Compound & Symmetry & System & Functional & Remark & Formation energy [eV atom⁻¹] & observed \\
\hline
L12 TaIr3 & Pm-3m & - & r2SCAN+SOC & - & -0.74 & - \\
ZnSnPSb & Cc, No. 9 & - & PET-MAD-S 1.6 (machine-learned potential) & - & -0.17 & - \\
Au$_3$Sb$_2$ & Ibam, No. 72 & - & r²SCAN & - & 0.02 & - \\
Zr$_3$TiVN$_5$ & Imm2, No. 44 & - & PBEsol & not the ground state & -1.69 & - \\
LaSc$_2$In$_3$ & P4/mmm, No. 123 & - & HSE06 & doubtful: it includes the strain energy of another functional's geometry & -0.53 & - \\
ordered Hf$_{0.5}$Zr$_{0.5}$Si$_2$ & P$\bar{1}$, No. 2 & - & r²SCAN & - & -0.61 & - \\
ZrVGe & I4/mmm, No. 139 & - & HSE06 & doubtful: it includes the strain energy of another functional's geometry & -0.80 & - \\
ordered Sr$_{1.5}$Ca$_{0.5}$PtCuAl$_4$ & Cm, No. 8 & - & r2SCAN+SOC & doubtful: it includes the strain energy of another functional's geometry & -0.61 & - \\
Al$_7$BSb$_8$ & Imm2, No. 44 & - & r²SCAN & - & -0.04 & - \\
Nb3MoCN2 & Immm & - & PET-OMat-S (machine-learned potential) & - & -0.69 & - \\
TaMo$_2$SeS$_5$ & Cm, No. 8 & - & rev-vdW-DF2 & - & -1.03 & - \\
Mg$_2$Zn$_3$Al$_2$ & C2/m, No. 12 & - & OFR2 & doubtful: it includes the strain energy of another functional's geometry & 0.01 & - \\
SnGe2S3 & P21/m & - & r²SCAN & doubtful: it includes the strain energy of another functional's geometry & -0.30 & - \\
Pb$_2$CdSnTe$_4$ & P2/m, No. 10 & - & HSE06 & - & -0.39 & - \\
Ta$_4$Mn$_5$NbNi$_2$ & C2/m, No. 12 & - & HSE06 & - & 0.64 & - \\
PtAg3 & C2/m & - & HSE06 & doubtful: it includes the strain energy of another functional's geometry & -0.02 & - \\
Cs$_3$TaO$_4$ & I$\bar{4}$2m, No. 121 & - & r2SCAN+D3(BJ)-ATM & - & -2.41 & - \\
Ba3SrNi2O8 & Amm2 & - & r²SCAN & doubtful: it includes the strain energy of another functional's geometry & -2.13 & - \\
Nb$_4$Ir$_4$Ga$_2$BiSb & I$\bar{4}$, No. 82 & - & HSE06 & - & -0.67 & - \\
Y$_3$AgPd$_2$Si$_2$Ge & Amm2, No. 38 & - & PBEsol & - & -0.89 & - \\
Fe2NiTe2 & Ibam & sheet, 1 layer & rVV10 & - & 0.13 & - \\
tin dioxide & C2/m, No. 12 & - & GAM & - & -1.48 & SnO2 (rutile, P42/mnm): formation enthalpy -138.8 kcal/mol \\
Pb$_2$HgS$_3$ & C2/m, No. 12 & - & PBEsol & - & -0.39 & - \\
VMoNbS6 & Cm & sheet, 1 layer & r2SCAN-L & doubtful: it includes the strain energy of another functional's geometry & -1.03 & - \\